Formula  Symmetry  Case  Theory  Result
rock-salt columbium carbide  Fm-3m  Ru incorporated on the Nb sublattice (RuNb), site fraction 1/16  r²SCAN  lattice constant a 4.472 Å; mean distance from the doped site to its 6 nearest neighbours 2.233 Å; change in volume per atom -0.636 %
scandium palladium telluride (Sc2Pd8Te)  P4/mmm  -  r²SCAN  lattice constant a 4.031 Å; lattice constant c 11.32 Å